## amorphous InGaZnO$_{4}$, In atom (bonded to 6 O at 2.11 to 2.40 Å), pristine structure from quench run 8
DFT (r2SCAN) results
remark: such values missed their lab check, which had only other elements; a learned potential made the glass
QCC C_Q for In-115: 151 MHz
η (EFG): 0.74